compound	space group	case	theory	remark	formation energy [eV/atom]
BaSn3O4	P-62c	-	WC	-	-1.78
Mn2Sn	P-62m	-	r2SCAN meta-GGA	doubtful: it includes the strain energy of another functional's geometry	0.11
Hf3WSi2C6	P3m1	-	r²SCAN+rVV10	doubtful: it includes the strain energy of another functional's geometry	-0.06
Li2YSbS4	I-4m2	-	DFT (PBEsol)	-	-1.32
Fe3Co5Pd2	P3m1	-	AM05	doubtful: it includes the strain energy of another functional's geometry	0.14
MgBe3SeTe3	Amm2	-	DFT (PBEsol)	-	-0.43
ScIrFeB2	I-4m2	-	DFT (PBEsol)	-	-0.63
Cs2RbLaF6	Fm-3m	-	PET-MAD-S 1.6 (machine-learned potential)	-	-3.52
C6Br6	P21/c	-	rVV10	-	0.00
Ta5W4Ru	P4/mmm	-	DFT-LDA	doubtful: it includes the strain energy of another functional's geometry	-0.16
Fe2Co2Cu5Au3	Cm	-	PET-OMat-S (machine-learned potential)	-	0.11
ordered SrHg1.5Zn0.5Ga2	P-4m2	-	HSE06 hybrid DFT	-	-0.37
ScHf2Cr9	R-3m	-	DFT (PBEsol)	-	0.05
ordered Sn0.25Ge0.75Se	Pmmm	-	MS2	doubtful: it includes the strain energy of another functional's geometry	-0.20
ordered Hf0.5Zr0.5CoAuZn	P-4m2	-	SevenNet-l3i5 (machine-learned potential)	-	-0.31
Mg3CdO4	R-3m	-	HSE06 hybrid DFT	doubtful: it includes the strain energy of another functional's geometry	-2.35
MgZrZn	P4/nmm	-	PET-MAD-S 1.6 (machine-learned potential)	doubtful: it relaxed to a cell whose proportions differ from the given one's by over 8%	-0.15
Mg2Be2ZnTe5	R3m	-	DFT (PBEsol)	-	-0.28
LaBiO2	R-3m	-	MACE-MPA-0 (machine-learned potential)	-	-2.43
NiPdPt6Ge4	Pm	-	rev-vdW-DF2	doubtful: it includes the strain energy of another functional's geometry	-0.34
Ca3In2O5Se	P4/mmm	-	DFT-LDA	-	-2.32
Cd2Be3O5	I-4m2	-	MS0	doubtful: it includes the strain energy of another functional's geometry	-1.98
Au4Ag3	Immm	-	DFT (PBEsol)	-	-0.06
ordered Sn0.125Ge0.125Si0.75	P1	-	DFT-LDA	doubtful: it includes the strain energy of another functional's geometry	0.06
Ti2Ni3	Cmcm	-	BEEF-vdW	doubtful: it includes the strain energy of another functional's geometry	-0.41
ordered In0.375Ga0.625As	R3m	R3m order with 38% unlike pairs	WC	doubtful: it includes the strain energy of another functional's geometry	-0.25
Ag8Ga	I4/mmm	-	r²SCAN+rVV10	-	0.00
CaPbSeS	P4mm	-	optB88-vdW	-	-1.47
CdRhCl6	R-3	-	r2SCAN meta-GGA	-	-0.84
Fe6O	P-31m	-	vdW-DF-cx	-	-0.14
Hf3Mo2Se9Te	P3m1	-	r2SCAN meta-GGA	doubtful: it includes the strain energy of another functional's geometry	-1.03
Pb2FeMoO6	Fm-3m	-	mBEEF	-	-1.60